Calculated properties

atomic H adsorbed on Si-terminated tetragonal MoSi2(112) precovered with 3.6 (Cp) per nm², A = 1.65 nm²
functional: rev-vdW-DF2
remark: the search may have missed a lower arrangement of the layer
d(H_ads–Mo_surf), shortest: 1.75 Å